{"formula": "La7YO12", "sg": "P3m1", "case": "(11-20) surface", "xc": "r²SCAN", "specific surface energy [J/m^2]": 1.15}
{"formula": "Al13O20", "sg": "C2/m", "xc": "r²SCAN", "bulk elastic modulus [GPa]": 194}